DFT results

[r²SCAN+D3(BJ)] AlSbSe₄ [C2/m], neutral Se interstitial, supercell size: 36 atoms: average DOS within approximately ±0.4 eV of the Fermi level = 0.332 states/eV per atom
[HSE06] CrBaS₃ [P6₃/mmc], vanadium-for-Cr substitution, 1 in every 6 substituted: average DOS within approximately ±0.4 eV of the Fermi level = 0.144 states/eV per atom, spin polarisation of the electronic states near the Fermi level = 69.21 %, total spin moment m_s of the cell = 11.01 μ_B, largest atomic spin magnetic moment = 2.638 μ_B
[PET-MAD-S 1.6 (machine-learned potential)] AgInSe₂ (AISe) [R-3m], Cd-for-Ag substitution, 1 in every 7 substituted: substitutional energy = -0.78 eV
[vdW-DF3-opt2] ZnPt₁₄V [P4/mmm]: average DOS within approximately ±0.4 eV of the Fermi level = 1.116 states/eV per atom